Mg2CdZnO4 [#115] / r²SCAN+D3(BJ)-ATM / computed band gap 1.85 eV
SbSe5 [#10] / r²SCAN-L / computed band gap 0.00 eV
phi-AgIn2, under biaxial strain of -1% in the (001) plane / HSE06 / computed band gap 0.00 eV [expt.: unstrained AgIn2 (C16, I4/mcm): band gap 0 eV (a metal, no gap)]
Ba2Sn3O8 [#12], biaxially strained by +1.5% in the (001) plane, cell otherwise fixed / HISS / computed band gap 4.78 eV
MgHgZn3Se5 [R3m], on the lattice of MgHgZn3S5 / r²SCANh / computed band gap 1.78 eV
Pb5SSe3Te [#160] / PBE0-1/3 / computed band gap 1.72 eV
La2Rh4NiPdB2 [I4/mmm], +3% uniaxial strain along [001] / HISS / computed band gap 0.00 eV
Y3Au2Ga [#123], +1.5% uniaxial deformation along [100], cell otherwise fixed / HSE06 / computed band gap 0.00 eV